| Compound | Space group | System | Theory | Remark | VBM depth below vacuum [eV] | measured |
|---|---|---|---|---|---|---|
| (110)-oriented orthorhombic Si3C2Ge surface | C2221 | 9.1 Å slab | HSE06@PBE | - | 4.9 | - |
| ScCuTe2 | P3m1 | (11-20) surface, 4.2 Å film | DFT (PBE) | - | 5.1 | - |
| gallium monoselenide (GaSe) | - | neutral Se vacancy in a sheet, supercell of 36 atoms at an in-plane biaxial strain of -0.8% | DFT-LDA | - | 5.6 | - |
| germanium monophosphide (GeP) | - | nanosheet | HSEsol | - | 6.1 | - |
| (100)-oriented monoclinic Si5C3Ge2 surface | C2 | 15.3 Å slab | DFT (PBEsol) | doubtful: the cells may differ in a second way, such as a distortion that only some of them made, so their differences needn't come from the stated change | 4.7 | - |
| Ga4Se3S | - | neutral Se antisite on the Ga site (site 4 of 4) in a sheet, periodic cell with 32 atoms | HSE06@PBE | doubtful | 5.8 | - |
| SiGe | R-3m | (11-20) surface, 5.9 Å film, hydrogen-capped | DFT (PBEsol) | - | 4.7 | - |
| (010)-oriented monoclinic InGaS3 surface | Cm | 5.8 Å slab | PBE+D3(BJ) | - | 6.0 | - |
| (111)-oriented vacancy-ordered double perovskite dicesium tin hexaiodide surface | - | 13.9 Å slab | DFT (PBE) | - | 5.7 | Cs2SnI6 (Fm-3m): ionisation energy = 5.92 eV (approximate value, X-ray photoelectron spectroscopy) |
| SnGe3Se4 | P21/m | sheet, 1 layer | DFT-LDA | doubtful | 4.7 | - |
| (11-20)-oriented rhombohedral Ga2NAs surface | R3m | 7.3 Å slab | r2SCAN meta-GGA | - | 5.1 | - |
| ditantalum pentoxide (Ta2O5) | - | slab cut parallel to the (010) plane, thickness: approx. 13 Å | DFT-LDA | - | 6.0 | - |
| (001)-oriented orthorhombic BaAg2SnS4 surface | I222 | 12.5 Å slab | PBEsol+D3(BJ) | - | 5.0 | - |
| (10-10)-oriented wurtzite cadmium(II) telluride surface | P63mc | 11.9 Å slab | MS2 | - | 5.4 | CdTe (F-43m): ionisation energy = 5.7 eV |
| NaInTe2 | I4/mcm | (101) surface, 8.1 Å film | PBEsol+D3(BJ) | - | 4.8 | - |
| Al2PAs | R3m | (11-20) surface, 7.9 Å film | DFT (PBE) | - | 5.6 | - |